DFT results

Si–Si cleavage step in silicon wet etching by aqueous OH⁻ with N(CH3)4⁺ (cluster model Si(SiH3)2F-SiH3), associative route in 1 M pre-associated etchant with 3 extra explicit solvent waters | ωB97M-V/SMD//B3LYP-D4 (remark: this method missed its lab check; a structure keeps a stray imaginary mode) | electronic energy of the first transition state relative to the separated reactants (Si-O forms and H transfer): -45.9 kJ/mol
HF-induced Ta–N bond rupture in the oxidized tantalum nitride surface model TaO(OH)2-NHTaO(OH)2 under aqueous conditions, extra explicit waters: 3, etchant: 1 M, path: new group binds to the metal first | ωB97M-V/SMD//B3LYP-D4 (remark: this method missed its lab check; includes the metal's uptake of water; the metal may hold too few waters; forms with a further bridge, which can be much lower, were left out) | electronic energy of the first transition state relative to the separated reactants (Ta-F forms and H transfer): -165.7 kJ/mol | electronic energy of the intermediate relative to the separated reactants (with the bond whole and a new group other than water on the metal): -230.7 kJ/mol | electronic energy of the second transition state relative to the separated reactants (Ta-N breaks and H transfer): -180.4 kJ/mol